2H-silicon carbide, Se-for-C substitution, 1 out of 36 / DFT (LDA) (remark: doubtful) / net μ_spin per cell 0.000 Bohr magnetons